SevenNet-0 (machine-learned potential) predicts that the (110) surface of OsAl2 [I4/mmm] (8.9 Å film) has a γ_surf of 1.75 J m-2.

DFT-HSE06 predicts that the neutral V_Se defect (site 2 of 4) in KLaSiSe4 [P21, #4] (relative to the pure elements, supercell of 28 atoms) has a ΔEf of 2.51 eV.

PBEsol+DMFT gives the neutral Pt_Ge defect (site 2 of 3) in Ca2NbPt3Ge4 (calcium niobium platinum germanide) [P-4m2, #115] (calculated in a cell of 30 atoms) a maximum dynamically screened moment of a d shell in the paramagnetic state of 0.188 μB and a maximum instantaneous local moment of a d shell of 1.780 μB.

PBEsol+D3(BJ) gives Ge substituting for Al in H6AlO4I [C2/c] (1 in 4) (remark: doubtful: it includes the strain energy of another functional's geometry) a ΔE_sub of 5.87 eV.

r2SCAN+D3(BJ) predicts that a freestanding sheet of Hf2Zr2S5Te3 [Pm, #6] (3-layer stack) has an energy of cleavage of 0.33 J m-2.

DFT-HSE06 gives intermetallic FePt2Pd2Ni3 [P2/m, #10] a theoretical bandgap of 0.00 eV.

DFT-HSE06 predicts that the (100) face of Ag8Ge (silver germanide) [I4/mmm, #139] (film 4.3 angstroms in thickness) has a work function Φ of 3.97 eV.

PBEsol+DMFT predicts that D019 MoCo3 has a maximum dynamically screened moment of a d shell in the paramagnetic state of 0.238 μB and a maximum instantaneous local moment of a d shell of 1.767 μB.

DFT-HSE06 gives the neutral Zr_V defect in ZrVO4 (zirconium vanadium oxide) [P2/c, #13] (relative to the pure elements, supercell of 24 atoms) (remark: doubtful: it includes the strain energy of another functional's geometry) a ΔEf of -2.17 eV.

revM06 predicts that the neutral Li_i defect in Hf2Zr2S5Se3 [P3m1, #156] (calculated in a cell of 36 atoms) (remark: doubtful) has a theoretical largest eigenvalue gap in the neighborhood of the Fermi level of 1.368 eV.

DFT-PBEsol gives the Au_Cu defect in intermetallic Nb2Ni9Cu [P4/mmm, #123] (substitution level 1/4) an electronic density of states near the Fermi level (within about 0.4 eV) of 0.631 states/eV per atom.

DFT-HSE06 gives the Ti_Mo defect in TaWMo2N4 (tantalum tungsten molybdenum nitride) [P-3m1, #164] (substitution level 1/8) a ΔE_sub of -3.68 eV.

HISS predicts that the (100) surface of YbNi2P2 [I4/mmm] (11.5 Å film) (remark: doubtful: it includes the strain energy of another functional's geometry) has a γ_surf of 1.37 J m-2.

DFT-r2SCAN gives ordered Hg0.5Zn0.5Te [I-42d, #122] a cell volume per atom of 31.6 Å³ per atom.

DFT-HSE06 predicts that a (101)-oriented film of intermetallic YAuBi2 (~8 Å slab cut parallel to the {112} planes of the tetragonal parent structure) has a work function Φ of 4.20 eV.

DFT-r2SCAN predicts that the (100) face of terbium oxychloride (TbOCl) [P4/nmm, #129] (film 5.8 angstroms in thickness) (remark: doubtful: the cell isn't fully relaxed) has an ionization energy of 4.15 eV.

SOGGA predicts that the (100) surface of NpOSe [P4/nmm] (9.5 Å film) (remark: doubtful) has a theoretical bandgap of 0.00 eV.

DFT-r2SCAN predicts that In4AlP2Sb3 [Cm, #8] has a cell volume per atom of 29.8 Å³ per atom.

DFT (LDA) gives In4P3As [Pmm2] a theoretical largest eigenvalue gap in the neighborhood of the Fermi level of 0.237 eV and a theoretical ε(lowest unoccupied) − ε(highest occupied) of 0.237 eV.

DFT-r2SCAN gives the neutral V_Li defect in LiCuIn2S4 (lithium copper indium sulfide) [I-4, #82] (calculated in a cell of 40 atoms) a mean outward relaxation of the nearest neighbours around the defect of -0.074 Å and a displacement d_max of the most displaced host atom of 0.076 Å.

DFT-PBEsol predicts that the neutral V_Cs defect (site 3 of 3) in intermetallic Cs3RbCd2Pb2 [Pm, #6] (calculated in a cell of 32 atoms) has a net magnetic moment of the simulation cell (spin only) of 0.999 μB and a maximum site-projected spin moment of 0.052 μB.

rev-vdW-DF2 gives intermetallic HfCu2Al [P63/mmc, #194] an electronic density of states near the Fermi level (within about 0.2 eV) of 0.333 states/eV per atom.

WC gives Ti3Fe5RuGe3 (titanium iron ruthenium germanide) [Imm2, #44] (remark: doubtful: it includes the strain energy of another functional's geometry) a ΔEf of -0.51 eV/atom.

DFT-HSE06 gives a (100)-oriented film of Ba2SrS3 (barium strontium sulfide) (~11 Å thick ({110} of the parent cubic lattice), outermost Ba replaced by Pb) a theoretical smallest direct gap of 1.634 eV.